Simulation summary

Q: What does DFT (r2SCAN) give for Tb4N2Se3 (C2/m) (at 300 K)?
A: The cubic forces at classical thermal displacements percent of harmonic is 15, the four phonon percent of heat carrying phonons scattering is 12 and the tunnelling percent of conductivity is 2.

Task: estimate the r2SCAN+U result for ZrVO₄ (P2/c) (at a temperature of 300 K).
Answer: cubic forces at classical thermal displacements percent of harmonic 13, four phonon percent of heat carrying phonons scattering 4 and tunnelling percent of conductivity 6